RbEr(SO4)2 (P-3, no. 147) was studied in r2SCAN shifted to the HSE06 gap, where its n_⊥c (λ = 589 nm) equals 1.56 and its refractive index n in the crystallographic c direction at λ = 589 nm equals 1.57. Ca2FeN2 (C2/m, no. 12) was studied in r2SCAN shifted to the HSE06 gap, where its refractive index n for 589 nm light polarised normal to (001) equals 3.25, its a-axis refractive index at 589 nm equals 3.50 and its refractive index at 589 nm for light polarized along b equals 3.54. Ce2PdS4 (Fdd2, no. 43) was studied in r2SCAN shifted to the HSE06 gap, where its a-axis refractive index at 589 nm equals 2.51, its refractive index at 589 nm for light polarized along b equals 2.78 and its refractive index n in the crystallographic c direction at λ = 589 nm equals 2.57. Ca2ZnAs2 (Cmc2_1, no. 36) was studied in r2SCAN shifted to the HSE06 gap, where its a-axis refractive index at 589 nm equals 3.53, its refractive index at 589 nm for light polarized along b equals 3.59 and its refractive index n in the crystallographic c direction at λ = 589 nm equals 3.46. Within r2SCAN+rVV10 shifted to the HSE06 gap, TlPbNdBr6 (P-31c, no. 163) is found to have a n_⊥c (λ = 589 nm) of 2.09 and a refractive index n in the crystallographic c direction at λ = 589 nm of 2.04. Within r2SCAN+rVV10 shifted to the HSE06 gap, C8H8ClNO6 (P-1, no. 2) is found to have a principal refractive index at 589 nm (axis inclined 36° to c) of 1.53, an index of refraction at 589 nm along a principal axis tilted 40° from b of 1.82 and a principal refractive index at 589 nm (axis inclined 59° to c) of 2.09. Ca5Ge2N6 (C2/m, no. 12) was studied in r2SCAN shifted to the HSE06 gap, where its principal refractive index at 589 nm (axis inclined 34° to c) equals 2.24, its 589 nm refractive index along an indicatrix axis inclined at 41° to a equals 2.32 and its refractive index at 589 nm for light polarized along b equals 2.33. Within r2SCAN+rVV10 shifted to the HSE06 gap, C24H18Cu2I2N4O3 (C2, no. 5) is found to have a refractive index at 589 nm for light polarized along b of 1.90, a 589 nm refractive index along an indicatrix axis inclined at 38° to a of 2.06 and a principal refractive index at 589 nm (axis inclined 29° to c) of 2.34.